Simulation summary

formula	symmetry	system	method	remark	result
orthorhombic WMo	Cmmm	-	DFT (PBE)	-	a-axis length 3.167 Å; lattice parameter b 4.487 Å; unit cell dimension c 4.486 Å; density 14.57 g/cc; average nearest-neighbor distance 2.746 Å; minimum distance between any two atoms 2.746 Å
trigonal Zn2SSe	P3m1	-	PBE+SOC	-	calculated largest gap near EF 1.134 eV; calculated energy separation between the highest filled and lowest empty states 1.134 eV
trigonal SnSi5C4Ge2	P3m1	-	AM05	-	electronic DOS in a window of about ±0.4 eV centered on the Fermi energy 0.185 states/eV per atom
rhombohedral Hf2Zr2CN3	R3m	sulfur substituting for nitrogen (next to 3 Hf and 3 Zr), site fraction 1/12	SCAN	doubtful: it includes the strain energy of another functional's geometry	substitution energy E_sub 2.64 eV